| crystal | symmetry | method | result |
|---|---|---|---|
| monoclinic Rb2KUTe4 | No. 10 | r2SCAN+rVV10 | mean electron effective mass 3.50 electron masses |
| BaMnO2Se | Cmcm | r2SCAN shifted to the HSE06 gap | refractive index at 589 nm (along a) 2.38; refractive index at 589 nm (along b) 2.65; refractive index at 589 nm (along c) 2.61 |
| Fe2Pd3Pt | Cmmm | DFT-r2SCAN | elastic constant (C11) 244 GPa; elastic constant (C12) 167 GPa; elastic constant (C13) 162 GPa; elastic constant (C22) 255 GPa; elastic constant (C23) 160 GPa; elastic constant (C33) 265 GPa |
| monoclinic Mg8Rh2Pd | No. 12 | DFT-r2SCAN | plasma frequency 4.90 eV; rms Fermi velocity 7.07 ×10⁵ m/s; resistivity times mean free path 14.9 ×10⁻¹⁶ Ω m²; lowest plasma frequency 4.62 eV; highest plasma frequency 5.07 eV; resistivity times mean free path along best axis 14.0 ×10⁻¹⁶ Ω m² |
| cubic Co3Sn7 | No. 229 | DFT-r2SCAN | nearest neighbours (Co–Sn) 2.69 Å |
| BiSb | P2/m | r2SCAN+rVV10 | colour CIELAB (L*) 88; colour CIELAB (a*) -2; colour CIELAB (b*) -3; colour CIELAB (C*) 4 |
| monoclinic TlSrMnCl5 | No. 15 | r2SCAN+U+rVV10 | sizes of spin moments (with spin-orbit coupling, Mn) 4.35 μB |
| hexagonal La(OH)3 | No. 176 | DFT-r2SCAN | elastic constant (C11) 89.4 GPa; elastic constant (C12) 38.7 GPa; elastic constant (C13) 46.9 GPa; elastic constant (C33) 145 GPa; elastic constant (C44) 11.3 GPa |